Q: What does r2SCAN meta-GGA give for recoil-free γ-ray resonance absorption by antimony-121 in NaTi₂SbO₆ in P4mm?
A: The chemical isomer shift of antimony with respect to InSb is -6.10 mm/s, the eQV_zz(Sb) is 9.69 mm/s, the electric field gradient Vzz at Sb is -22.1 ×10²¹ V/m² and the η of the EFG at Sb is 0.00.

Q: What does r2SCAN+rVV10 give for recoil-free γ-ray resonance absorption by antimony-121 in Tl₃CrSb₂Te₆ in C2/m?
A: The chemical isomer shift of antimony with respect to InSb is -6.51 mm/s, the eQV_zz(Sb) is -0.30 mm/s, the electric field gradient Vzz at Sb is 0.69 ×10²¹ V/m² and the η of the EFG at Sb is 0.42.

Q: What does r2SCAN meta-GGA give for recoil-free γ-ray resonance absorption by antimony-121 in Ta₂Co₂InSb in I4̄2d?
A: The chemical isomer shift of antimony with respect to InSb is 3.41 mm/s, the eQV_zz(Sb) is -0.65 mm/s, the electric field gradient Vzz at Sb is 1.49 ×10²¹ V/m² and the η of the EFG at Sb is 0.00.

Q: What does r2SCAN meta-GGA give for recoil-free γ-ray resonance absorption by antimony-121 in Sc₂Ti₂BiSb in I4mm?
A: The chemical isomer shift of antimony with respect to InSb is 2.18 mm/s, the eQV_zz(Sb) is 0.25 mm/s, the electric field gradient Vzz at Sb is -0.57 ×10²¹ V/m² and the η of the EFG at Sb is 0.78.

Task: estimate the r2SCAN+rVV10 result for recoil-free γ-ray resonance absorption by antimony-121 in Ba₂In₂Sb₂P in P1̄.
Answer: chemical isomer shift of antimony with respect to InSb -0.96 mm/s, eQV_zz(Sb) 14.16 mm/s, electric field gradient Vzz at Sb -32.3 ×10²¹ V/m² and η of the EFG at Sb 0.65

Q: What does r2SCAN meta-GGA give for recoil-free γ-ray resonance absorption by antimony-121 in Au₂Sb in C2/m?
A: The chemical isomer shift of antimony with respect to InSb is -2.29 mm/s, the eQV_zz(Sb) is 1.93 mm/s, the electric field gradient Vzz at Sb is -4.40 ×10²¹ V/m² and the η of the EFG at Sb is 0.13.

Task: estimate the r2SCAN meta-GGA result for recoil-free γ-ray resonance absorption by antimony-121 in Y₂Rh₃Sb in P6₃/mmc.
Answer: chemical isomer shift of antimony with respect to InSb 2.66 mm/s, eQV_zz(Sb) 1.04 mm/s, electric field gradient Vzz at Sb -2.38 ×10²¹ V/m² and η of the EFG at Sb 0.00

Q: What does r2SCAN meta-GGA give for the 121Sb Mössbauer spectrum of La2Ir4Sn3Sb in P-4m2?
A: The chemical isomer shift of antimony with respect to InSb is 2.20 mm/s, the eQV_zz(Sb) is 4.01 mm/s, the electric field gradient Vzz at Sb is -9.14 ×10²¹ V/m² and the η of the EFG at Sb is 0.00.